Simulation summary

1. Zn₈In₇Al₈SbO₃₂ (C2/m), (111̄) face: r²SCAN surface formation energy 1.18 J/m2